Computed values

compound  symmetry  system  method  result
Cr2Co3Sn2  R3m  -1% biaxial strain in the (0001) plane  CHGNet 0.3.0 (machine-learned potential)  V/N 14.5 Å^3/atom
CrTi3C2N2  P-6m2  -  r²SCAN  N(E) within ~0.2 eV of E$_F$ 0.362 states/eV per atom; electron spin polarization in an energy window around E$_F$ 19.12 %; largest on-site spin moment 2.519 μ_B
ordered In$_{0.4}$Ga$_{0.6}$N  R3m, #160  uniaxial strain ∥ [11$\bar{2}$0]: +1%  PBEsol  V/N 13.0 Å^3/atom
PdNi2In  I-4m2  -  r²SCAN  calculated band-gap energy 0.00 eV